compound	system	theory	remark	relaxation energy (charge -2, from the geometry of charge -3) [eV]	Huang Rhys factor (charge -2, from the geometry of charge -3)	effective phonon energy (charge -2, along the -2/-3 configuration coordinate) [meV]	effective phonon energy (charge -3, along the -2/-3 configuration coordinate) [meV]
hexagonal La2O3	point defect Co_La, spin-polarized, total moment 2 μB at charge state -2 and 1 μB at charge state -3	r2SCAN	it has rearranged away from the named sites; such values missed their lab check	0.99	34	23	25